Calculated properties

1. bare Cu(111), N atom (bonded to 2 F, and to 2 Cu of the surface) of intact adsorbed NF2, coverage 1.14 per nm²: r2SCAN+rVV10 minimum bond distance r_min(N–F) 1.41 angstrom, longest N–F bond length 1.46 angstrom, d(N–Cu_surf) 1.95 angstrom, height above the topmost non-hydrogen atom of the adsorbate-free surface 1.5 angstrom